Simulation summary

Within HISS, neutral Va_Al (site 1 of 2) in Al3B2As5 (No. 119) (50 atoms per supercell) is found to have a theoretical energy of the lowest unoccupied state relative to the highest occupied state of 0.403 eV, a net spin magnetic moment per cell of 1 μ_B and a maximum atom-resolved spin moment of 0.202 μ_B.
Within TM, a neutral P vacancy in NaGeP (P63mc) (24-atom cell, from the pure elements) (remark: doubtful: it includes the strain energy of another functional's geometry) is found to have an E_f of 1.85 eV.
Within GGA-PBEsol, Al2InScCu4Se8 (No. 38) is found to have a harmonic mean of the directional hole effective masses of 0.231 mₑ and a mixing energy relative to Cu2ScAlSe4 and Cu2InAlSe4 in the I-42m structure of 0.461 meV per atom.
Within r²SCAN, the (010) face of Bi3SbSe6 (No. 11) (8.2 Å thick) (remark: doubtful: it includes the strain energy of another functional's geometry) is found to have an E_surf of 0.21 J/m2.